Calculated properties

r2SCAN run on amorphous InGaZnO4, Ga atom (with a share of the trapped electrons; neighbours O at 1.88, 1.91 and 1.93 Å; nearest metal Ga at 2.70 Å; 3.1 Å from the defect) at interstitial H (charge -1; as a hydroxyl; nearest metals Zn at 2.6 Å, Zn at 2.7 Å, In at 2.7 Å, Ga at 3.1 Å and Ga at 3.3 Å) (remark: a learned potential made the glass; metals trap two of the electrons, and in HSE06 such forms are almost never as stable as charge +1; includes a lasting rearrangement of the glass) finished: excess s-electron population in the atomic sphere over that of the same atom in the absence of the defect = 0.13